Computed values

## distorted cubic TaN(100) without adsorbates, surface Ta atom (bonded to 5 N, and to 2 C of the adsorbate; 0.6 Å below the adsorbate-free surface's top heavy atom; one of 2 alike) beside intact adsorbed benzene, coverage = 0.65/nm2
r2SCAN+rVV10 results
remark: the thin slab distorts; the surface is metastable, as it has a lower form
shortest bond length Ta-N: 2.20 Å
longest bond length Ta-N: 2.34 Å
bond length Ta-C (to the adsorbate): 2.68 Å